Formula & Space group & System & Functional & Mean atomic volume [Å³/atom] \\
\hline
Pd$_{2}$Se$_{3}$ & R$\bar{3}$, rhombohedral & - & PET-OMAD-S (machine-learned potential) & 19.8 \\
Y4P3Bi & Pm-3m & at 0.5 GPa & r²SCAN & 25.0 \\
Pd3Ge & Pmmn & - & r²SCAN & 14.8 \\
D022 Pd$_{3}$In & - & - & PET-OMat-S (machine-learned potential) & 16.4 \\